Calculated properties

surface reaction Ti(NH2)(HI)I2_ads → Ti(NH2)I2_ads + HI_ads at the N/Ti-terminated (100) surface of TiN
functional: harmonic transition-state theory on optB88-vdW//rev-vdW-DF2
remark: the same calculation in rev-vdW-DF2 missed its lab check on barriers; a bond is so stretched that an adsorbate may be little more than its pieces; the path may not begin at the reactant's pose
log10 of the forward rate constant in s⁻¹ (200 °C): 10.8
log10 of the forward rate constant in s⁻¹ (300 °C): 11.1
log10 of the forward rate constant in s⁻¹ (400 °C): 11.3

CHCHCC* ⟶ CCHCC* + H* at the Si-terminated (011) facet of PtSi (lattice constants b < a < c)
functional: harmonic transition-state theory on r²SCAN+rVV10//rev-vdW-DF2
remark: the same calculation in rev-vdW-DF2 missed its lab check on barriers
log10 of the forward rate constant in s⁻¹ (200 °C): -5.8
log10 of the forward rate constant in s⁻¹ (300 °C): -2.6
log10 of the forward rate constant in s⁻¹ (400 °C): -0.3
log10 of the backward rate constant in s⁻¹ (300 °C, per site at unit coverages): 3.2